formula, symmetry, case, lab value, method, remark, result
Tl2AgAlF6, Fm-3m, -, -, HSE06, -, net magnetization 0.00 μB/atom
Ho15Ga29Sb, Cm, -, -, HSE06, 4f moments left out, net magnetization 0.00 μB/atom
Re5CN, P-6m2, -, -, r²SCAN, -, V/N 11.9 Å^3/atom
Mg5Ag9, Cm, -, -, r²SCAN, -, ΔEf -0.14 eV/atom
Cs2PbC14Bi6, P1, -, -, r2SCAN+rVV10, -, G 30 GPa; modulus of elasticity in tension 75 GPa
HfSn4O10(100) surface, Cmmm, -, -, r²SCAN, -, IP 7.59 eV
Na3TlF6, P21/c, -, -, DD-RSH-CAM with spin-orbit coupling, -, calculated band gap Eg 9.59 eV
Pt5Te7, P3m1, "(0001) surface, slab: large", -, "BEEF-vdW, on RPBE's structures", -, BEEF-vdW adsorption energy of OH 0.61 eV; BEEF-vdW adsorption energy of OOH 3.56 eV; BEEF-vdW adsorption energy difference (OH minus OOH) -2.94 eV
thorium pyrophosphate, Pca2_1, -, -, r²SCAN, -, ΔEf -2.97 eV/atom
Sc4As3Se, P-6m2, -, -, PBEsol, -, net magnetization 0.00 μB/atom
ScNi3(112) surface, P-4m2, -, -, r²SCAN, -, surface energy per unit area 2.09 J m⁻²
scheelite scandium vanadate(101) surface, -, -, -, r²SCAN, -, surface energy per unit area 0.93 J m⁻²
Sc2Zr3N4, R-3m, -, -, r²SCAN, -, ΔEf -1.80 eV/atom
MnCu3P2(01-12) surface, R-3m, -, -, r²SCAN, -, WF 4.89 eV
antiperovskite La3SnN, -, -, -, r²SCAN, -, V/N 26.7 Å^3/atom
Cu2CdSiS4, I-42m, (105) surface, -, r²SCAN, -, surface energy per unit area 0.52 J m⁻²
BaAl2C2, I4/mcm, -, -, r²SCAN, -, ΔEf -0.04 eV/atom
Ti7In2B12, P-6m2, -, -, PBEsol, -, G 124 GPa; modulus of elasticity in tension 310 GPa
TaMo5N9(13-5) surface, Cm, -, -, r²SCAN, perhaps lowered by a distortion, surface energy per unit area 2.10 J m⁻²
CsGaTiO4, Pna2_1, -, -, HSE06, -, calculated smallest direct gap 6.05 eV; calculated fundamental gap including spin–orbit effects 6.05 eV
SrLaCrGeO6, F-43m, -, -, "a learned potential, on slabs that it relaxed and DFT didn't", -, "weighted surface energy ⟨γ⟩ from the Wulff construction (slabs optimised with an ML potential, not with DFT) 1.67 J m⁻²; surface area share of the dominant form in the equilibrium morphology (slabs relaxed by ML potential, not DFT) 47 %; equilibrium morphology flatness from MLFF-optimised slabs without DFT re-optimisation 1; elongation of the equilibrium crystal shape from slabs relaxed with a machine-learned potential rather than DFT 1; Wulff particle sphericity Ψ (surface slabs relaxed by a machine-learning force field, not DFT) 0.98"
Cu2SeS, P-3m1, -, -, r²SCAN, -, ΔEf -0.15 eV/atom
NaSc2Zr2C3Cl2, R-3m, -, -, r2SCAN+rVV10, -, G 80 GPa; modulus of elasticity in tension 194 GPa
BiMg16Sb7N24, Pm, -, -, r2SCANh, -, V/N 13.5 Å^3/atom
β-PbO2, P42/mnm, -, optical gap 1.7 eV (β), HSE06, -, calculated band gap Eg 0.27 eV
HfZr2WC4(01-18) surface, R-3m, -, -, r²SCAN, -, WF 3.54 eV
Mn2Os3Si, Immm, -, -, r²SCAN, -, volumetric mass density 15.00 g/cm^3; energy above the convex hull of competing phases 4 meV atom⁻¹; atomization energy per atom 6.12 eV/atom; density of states at the Fermi level 0.46 per eV per atom
WCo2Be, Fm-3m, -, -, r²SCAN, -, V/N 11.3 Å^3/atom
Y4Ni11In20, C2/m, -, -, r²SCAN, -, K0 97 GPa
LiGaGeO4, R3, (11-20) surface, -, r²SCAN, -, surface energy per unit area 1.26 J m⁻²
Tl2SrTe2, P4/nmm, -, -, "the study of doping limits (r2SCAN, against HSE06's band edges)", -, "n-type doping limit below the conduction band minimum 0.13 eV; lowest Fermi level attainable by p-type doping, referenced to the VBM -0.22 eV"
HfGe(010) surface, Cmcm, slab: large, -, r²SCAN, -, H adsorption energy (r2SCAN) 0.33 eV